{"formula": "HfMo3Ga2C2", "sg": "P3m1, no. 156", "xc": "r2SCAN meta-GGA", "density [g/cm³]": 9.426, "mean distance to the nearest neighbour [Å]": 2.291, "lattice constant a [Å]": 3.122, "lattice constant c [Å]": 13.14, "mean distance from the Hf site to its 3 nearest neighbours [Å]": 2.222}